Computed values

[BEEF-vdW] In3AlP2Sb2 in Pm: density of states within about 0.4 eV of the Fermi energy = 0.033 states/eV per atom
[HSE06 hybrid DFT] La₃Y₃Zn₃AlSn₂ in Imm2, at the lattice parameters of La₃Y₃Zn₃AlGa₂: density of states within about 0.4 eV of the Fermi energy = 0.444 states/eV per atom
[DFT (PBEsol)] BeAu₂GeO₄ in I-4: density of states within about 0.4 eV of the Fermi energy = 0.492 states/eV per atom, maximum phonon frequency at Γ (simulation cell) = 770.0 cm-1
[HSE12+SOC] Mg₂Y₆Ga₃Si in I4mm: density of states within about 0.4 eV of the Fermi energy = 0.431 states/eV per atom
[AM05] Sr₃YAl₈ in P3m1: density of states within about 0.4 eV of the Fermi energy = 0.551 states/eV per atom
[MS2] NiIn₂ in Fm-3m (remark: doubtful): density of states within about 0.4 eV of the Fermi energy = 0.405 states/eV per atom
[LDA (VWN)] CaLa2SnC in P4/mmm: density of states within about 0.4 eV of the Fermi energy = 0.352 states/eV per atom
[DFT-LDA] SnTe (tin telluride) in P6₃/mmc: density of states within about 0.4 eV of the Fermi energy = 0.222 states/eV per atom, maximum phonon frequency at Γ (simulation cell) = 138.4 cm-1